Simulation summary

Q: What does r2SCAN meta-GGA give for Hf₂Mn₃N₅ (R3̄m) (remark: the magnetic order is undecided)?
A: The maximum atomic magnetic moment μ_max is 4.09 μ_B, the saturation magnetization is 0.00 T and the absolute spin polarisation at the Fermi level is 0.00 %.

Task: estimate the r2SCAN+rVV10 result for ReHg₆Mg₇Te₁₄ (R3).
Answer: maximum atomic magnetic moment μ_max 2.86 μ_B, saturation magnetization 0.00 T and energetic preference for ferromagnetism over the lowest-lying alternative ordering -17 meV per magnetic atom

Q: What does r2SCAN meta-GGA give for Ag₃O₅S (Cc) (remark: the magnetic order is undecided)?
A: The maximum atomic magnetic moment μ_max is 0.33 μ_B, the saturation magnetization is 0.00 T and the energetic preference for ferromagnetism over the lowest-lying alternative ordering is 0.0 meV per magnetic atom.

Task: estimate the r2SCAN meta-GGA result for W2Re5Fe6 (R-3m).
Answer: maximum atomic magnetic moment μ_max 2.28 μ_B, saturation magnetization 0.00 T, absolute spin polarisation at the Fermi level 0.00 % and energetic preference for ferromagnetism over the lowest-lying alternative ordering -22 meV per magnetic atom

Task: estimate the r2SCAN meta-GGA result for ZrCo7Ga16 (I4/mmm).
Answer: maximum atomic magnetic moment μ_max 1.27 μ_B, saturation magnetization 0.10 T and absolute spin polarisation at the Fermi level 34 %

Q: What does r2SCAN+rVV10 give for Ga₁₈In₁₇MnAs₃₅Se (Pm)?
A: The maximum atomic magnetic moment μ_max is 4.17 μ_B and the energetic preference for ferromagnetism over the lowest-lying alternative ordering is -3 meV per magnetic atom.

Q: What does r2SCAN+U give for NaNi2Al2SbSi2O12 (P-1)?
A: The maximum atomic magnetic moment μ_max is 1.69 μ_B, the saturation magnetization is 0.00 T and the energetic preference for ferromagnetism over the lowest-lying alternative ordering is -2 meV per magnetic atom.

Task: estimate the r2SCAN meta-GGA result for Ce₂SrO₄ (Cmcm) (remark: the magnetic order is undecided).
Answer: maximum atomic magnetic moment μ_max 0.88 μ_B, saturation magnetization 0.20 T, absolute spin polarisation at the Fermi level 91 % and energetic preference for ferromagnetism over the lowest-lying alternative ordering 0.5 meV per magnetic atom

Task: estimate the r2SCAN meta-GGA result for Al₃CoTi₂ (Pmm2) (remark: the magnetic order is undecided).
Answer: maximum atomic magnetic moment μ_max 0.93 μ_B, saturation magnetization 0.01 T, absolute spin polarisation at the Fermi level 5 % and energetic preference for ferromagnetism over the lowest-lying alternative ordering -4 meV per magnetic atom

Task: estimate the r2SCAN meta-GGA result for TaAlN₂ (P3m1) (remark: the magnetic order is undecided).
Answer: maximum atomic magnetic moment μ_max 0.12 μ_B, saturation magnetization 0.04 T and absolute spin polarisation at the Fermi level 9 %

Q: What does r2SCAN meta-GGA give for KIn3Cr2V2Cl12 (C2)?
A: The maximum atomic magnetic moment μ_max is 3.40 μ_B, the saturation magnetization is 0.00 T and the energetic preference for ferromagnetism over the lowest-lying alternative ordering is -4 meV per magnetic atom.

Task: estimate the r2SCAN meta-GGA result for Hf₂MnSrS₆ (C2/m).
Answer: maximum atomic magnetic moment μ_max 4.36 μ_B, saturation magnetization 0.00 T and energetic preference for ferromagnetism over the lowest-lying alternative ordering -1 meV per magnetic atom